Computed values

Pd₆AuCu₂Sn₃ intermetallic in Pmmm, Ga_Cu center, Ga doping level: 25% by MS0 => density of states within about 0.4 eV of the Fermi level 0.414 states/eV per atom
L12 AuCu₃ in Pm3̄m, Ca_Cu center, 1 in every 24 substituted by DFT (r2SCAN) => density of states within about 0.4 eV of the Fermi level 0.295 states/eV per atom
MgCdZnSe₂S in C2 by hybrid DFT (HSE06) (remark: doubtful: it includes the strain energy of another functional's geometry) => energy of mixing from MgCdZnS3 and MgCdZnSe3 in the Imm2 structure 7.502 meV/atom
MnBiS₂Br in C2/m, neutral Vac_Mn center (next to 4 Br and 2 S), supercell size: 30 atoms by PBEsol+DMFT (remark: not the ground state) => largest lasting moment of a d shell in the paramagnet 4.764 μB, largest instantaneous moment of a d shell 4.790 μB
tin, slab cut parallel to the (110) plane, roughly 8 Å in thickness, outermost Sn sites occupied by Si by DFT (PBEsol) (remark: doubtful) => density of states within about 0.2 eV of the Fermi level 0.495 states/eV per atom
TaMo₁₀ intermetallic in C2/m, (110) surface plane, thickness t = 8.3 Å by DFT (r2SCAN) => calculated band gap 0.0 eV
Ru₄FeAl₃ intermetallic in P4/mmm by PBEsol+DMFT => largest lasting moment of a d shell in the paramagnet 2.319 μB, largest instantaneous moment of a d shell 2.638 μB
Zr2Ir6B in Fm-3m, (111) surface, 13.9 Å film by DFT (r2SCAN) => mean distance to the nearest neighbour 2.243 Å, distance between the film's outermost nuclei 11.65 Å, shortest distance between two atoms 2.056 Å
Cu3AsS4 in Pmn21, Ti substituting for As, 1 in 4 by r²SCAN+D3(BJ) => substitution energy -3.7 eV
Ru2Pt3 in R-3m by HISS => density of states within about 0.4 eV of the Fermi level 0.771 states/eV per atom
Ni₂AuCu intermetallic in I4̄m2, neutral Vac_Ni center (site 1 of 2), supercell size: 32 atoms by DFT (PBEsol) => density of states within about 0.4 eV of the Fermi level 1.250 states/eV per atom, spin polarisation near the Fermi level -35.83 %, net spin moment of the cell 5.3 μB, largest spin moment on one atom 0.373 μB
barium strontium zinc phosphide BaSrZnP₂ in Cmc2₁, (100) surface plane, thickness t = 6.4 Å by DFT (r2SCAN) => surface energy 0.8 J/m2
Ti3TaGa2C2 in P3m1, (11-20) surface, 4.6 Å film by DFT (PBEsol) => density of states within about 0.2 eV of the Fermi level 0.750 states/eV per atom
V₂Mo₂Al₃ intermetallic in R3̄m, (0001) surface plane, thickness t = 6.1 Å by SCAN+rVV10 => density of states within about 0.2 eV of the Fermi level 0.851 states/eV per atom
potassium sodium iron oxide K₂NaFeO₃ in Cmme, S_O center (next to 1 Fe), 1 in every 12 substituted by rMS-RPBEl => calculated widest gap near the Fermi level 1.984 eV, calculated gap between filled and empty levels 1.984 eV
ZrSn2TiTe8 in C2/m by r²SCAN+D3(BJ) => density of states within about 0.4 eV of the Fermi level 0.437 states/eV per atom, energy of mixing from Zr3TiTe8 and Sn3TiTe8 in the R-3m structure 11.85 meV/atom
nickel indium nitride Ni₆In₂N in Fm3̄m by DFT (PBEsol) => formation energy -0.2 eV/atom
Ba₆RuPtPd₈Au₈ in P2 by hybrid DFT (HSE06) => formation energy -0.6 eV/atom
K2MnCl4Br2 in I4/mmm by PBEsol+U+SOC (remark: doubtful: the gap is so narrow that the bands may be crossed or inverted) => calculated band gap 0.1 eV
Sc3Rh in Pnma, (010) surface, 4.2 Å film by optPBE-vdW (remark: doubtful: it includes the strain energy of another functional's geometry) => surface energy 1.3 J/m2
PdPt2Sb2 in R-3m, (10-11) surface, 10.3 Å film by SG4 => work function 4.6 eV
CsBr₂F in P4/mmm by DFT (PBEsol) => calculated band gap 1.7 eV
ordered Sn₀.₁₂₅Ge₀.₇₅Si₀.₁₂₅ in Amm2 by GFN1-xTB (tight binding) => calculated gap between filled and empty levels 0.000 eV
NiCuIn4 in P4/mmm, (101) surface, 10.7 Å film by hybrid DFT (HSE06) (remark: doubtful: it includes the strain energy of another functional's geometry) => surface energy 0.9 J/m2
gold tin antimonide AuSn₃Sb₂ in I4/mmm, Mg_Sn center (next to 4 Au and 2 Sb), 1 in every 15 substituted by DFT (r2SCAN) => lattice constant a 4.237 Å, lattice constant c 17.93 Å, mean distance from the doped site to its 6 nearest neighbours 3.005 Å, change in volume per atom -0.185 %
cadmium indate in I4₁/amd, Mg_Cd center, 1 in every 4 substituted by hybrid DFT (HSE06) => calculated widest gap near the Fermi level 2.771 eV, calculated gap between filled and empty levels 2.771 eV
niobium vanadium carbide NbVC in P3m1, Ge_C center (next to 6 V), 1 in every 12 substituted by r²SCAN+SOC => density of states within about 0.4 eV of the Fermi level 0.583 states/eV per atom
Pb₃SnS₃Se in R3m, neutral S_Se center, 32-atom host supercell, chemical potentials taken from the elemental phases by MACE-MPA-0 (machine-learned potential) => formation energy 0.1 eV
RuCoCu2 in P4/mmm by hybrid DFT (HSE06) (remark: doubtful: it includes the strain energy of another functional's geometry) => formation energy 0.2 eV/atom
TiCu₂Al₃ intermetallic in Pm by DFT-LDA => density of states within about 0.4 eV of the Fermi level 0.421 states/eV per atom
Cs₂MgPbAsP in Pmm2 by DFT (PBEsol) => density of states within about 0.4 eV of the Fermi level 0.223 states/eV per atom, energy of mixing from Cs2MgPbP2 and Cs2MgPbAs2 in the P-4m2 structure 0.231 meV/atom
MgPt₃ intermetallic in Pm3̄m by DFT (PBEsol) => bulk modulus 213 GPa